First-principles data

## thermal NiSi ALD with the precursor [Ni(acac)2] pulsed before the co-reactant Si2H6 on the mixed Ni–Si termination of NiSi(111), doses: 10 Pa for 2 s then 100 Pa for 10 s, with 5 s purges, acac: acetylacetonate
a mean-field microkinetic model on r2SCAN+rVV10//rev-vdW-DF2 (worse than guessing on published processes) results
remark: this model missed its lab check; growth from the precursor alone may be false; the model has no sink for the precursor's carbon, so any that stays limits growth; saturation is unsure, as dense layers rebuild the surface; no growth of NiSi, with solid C favoured; that may be false, as this functional puts deposition too far uphill
net Ni growth per cycle (300 °C): 0.00 atoms/nm²
net Si growth per cycle (300 °C): 0.00 atoms/nm²

## c-Si, Sb_Si defect, 1×10²⁰ cm⁻³ of defects in the +1 charge state, neglecting phonon-carrier scattering
PBEsol (partly with r2SCAN force constants) + T-matrix and Boltzmann transport results
remark: the same calculation in r2SCAN missed its lab check on dopants that give free carriers
lattice thermal conductivity at 300 K (with only the defect's mass change): 64.2 W/(m K)
lattice thermal conductivity at 300 K (with only the defect's force-constant change): 121 W/(m K)

## Al3Pd2La in P6/mmm, hexagonal, structure optimized with r2SCAN
DFT (r2SCAN) results
mean Fermi velocity: 7.50 ×10⁵ m/s

## the gas-phase dissociative ionization e⁻ + IrO2Br2 → IrO2Br⁺ + Br + 2 e⁻
ωB97M-V//ωB97X-D3(BJ) results
remark: not checked against measurements
thermochemical threshold energy at 0 K: 11.08 eV